DFT results

IrTiGe in P-6m2 was studied in PET-OMat-S (machine-learned potential), where its modulus of rigidity (Hill average) equals 67.04 GPa, its E_VRH equals 179.2 GPa, its elastic stiffness c11 equals 337.0 GPa, its elastic stiffness c12 equals 212.4 GPa, its elastic stiffness c13 equals 76.49 GPa and its elastic stiffness c33 equals 286.1 GPa. WRuNi2 in P4/mmm was studied in PET-OMat-S (machine-learned potential), where its modulus of rigidity (Hill average) equals 108.2 GPa, its E_VRH equals 283.4 GPa, its structural energy difference relative to the I-4m2 form equals 6.48 meV per atom, its ν_VRH equals 0.309, its longitudinal wave speed cL in a polycrystal equals 5.477 km/s and its transverse wave speed cT in a polycrystalline solid equals 2.878 km/s. KZnSb in F-43m was studied in PBEsol, where its modulus of rigidity (Hill average) equals 11.24 GPa, its E_VRH equals 30.45 GPa, its elastic stiffness c11 equals 80.32 GPa, its elastic stiffness c12 equals 11.90 GPa, its elastic stiffness c44 equals 4.11 GPa and its ν_VRH equals 0.354. Cd6S5Se in P-3m1 was studied in MACE-MPA-0 (machine-learned potential), where its modulus of rigidity (Hill average) equals 29.59 GPa, its E_VRH equals 77.59 GPa, its elastic stiffness c11 equals 106.7 GPa, its elastic stiffness c12 equals 48.44 GPa, its elastic stiffness c13 equals 49.51 GPa and its elastic stiffness c33 equals 107.2 GPa. Within MACE-MPA-0 (machine-learned potential), RuMoV2 in P4/mmm is found to have a modulus of rigidity (Hill average) of 95.27 GPa, an E_VRH of 255.3 GPa, an elastic stiffness c11 of 383.2 GPa, an elastic stiffness c12 of 220.7 GPa, an elastic stiffness c13 of 186.1 GPa and an elastic stiffness c33 of 437.7 GPa. Within PET-OMAD-S (machine-learned potential), TiAg3NaSe4 in P-43m is found to have a modulus of rigidity (Hill average) of 9.80 GPa, an E_VRH of 26.86 GPa, an elastic stiffness c11 of 53.52 GPa, an elastic stiffness c12 of 25.09 GPa, an elastic stiffness c44 of 7.61 GPa and a ν_VRH of 0.370. Within Stillinger-Weber (force field), Zn2Hg2S3Se in R3m is found to have a modulus of rigidity (Hill average) of 29.17 GPa, an E_VRH of 77.52 GPa, an elastic stiffness c11 of 115.6 GPa, an elastic stiffness c12 of 55.63 GPa, an elastic stiffness c13 of 52.86 GPa and an elastic stiffness c33 of 126.2 GPa. In5PAs2Sb2 in C2/m was studied in PET-MAD-S 1.6 (machine-learned potential), where its modulus of rigidity (Hill average) equals 28.53 GPa, its E_VRH equals 73.17 GPa, its ν_VRH equals 0.282, its longitudinal wave speed cL in a polycrystal equals 3.739 km/s, its transverse wave speed cT in a polycrystalline solid equals 2.059 km/s and its Debye temperature ΘD from the average sound velocity equals 234.8 K. Within LDA, AgHg2InTe4 in I-42m is found to have a modulus of rigidity (Hill average) of 15.10 GPa, an E_VRH of 40.98 GPa, an elastic stiffness c11 of 59.62 GPa, an elastic stiffness c12 of 41.79 GPa, an elastic stiffness c13 of 41.78 GPa and an elastic stiffness c33 of 58.93 GPa. Within MACE-MPA-0 (machine-learned potential), Zr4NiCu in P4/mmm is found to have a modulus of rigidity (Hill average) of 41.61 GPa, an E_VRH of 111.7 GPa, an elastic stiffness c11 of 184.8 GPa, an elastic stiffness c12 of 80.88 GPa, an elastic stiffness c13 of 102.2 GPa and an elastic stiffness c33 of 131.8 GPa. IrTaSi in F-43m was studied in PBEsol, where its modulus of rigidity (Hill average) equals 89.11 GPa, its E_VRH equals 236.6 GPa, its elastic stiffness c11 equals 315.2 GPa, its elastic stiffness c12 equals 185.8 GPa and its elastic stiffness c44 equals 110.4 GPa. Sr4Se2BrCl3 in Cm was studied in PBEsol, where its modulus of rigidity (Hill average) equals 10.50 GPa, its E_VRH equals 26.68 GPa, its ν_VRH equals 0.270, its longitudinal wave speed cL in a polycrystal equals 2.956 km/s and its transverse wave speed cT in a polycrystalline solid equals 1.660 km/s.